Q: What does harmonic transition-state theory on RPBE//rev-vdW-DF2 give for the reaction SiI3N(C(CH3)(NCH3))(CH3)* → SiI2N(C(CH3)(NCH3))(CH3)* + I* on Si-terminated MnP-type RhSi(011) (axes b < a < c) (remark: a lower, chelated state may have been missed; the reactant is unbound in this method, so this means little)?
A: The log10(k1/s⁻¹), forward step, T = 200 °C is 12.2, the log10(k1/s⁻¹), forward step, T = 300 °C is 12.2 and the log10(k1/s⁻¹), forward step, T = 400 °C is 12.2.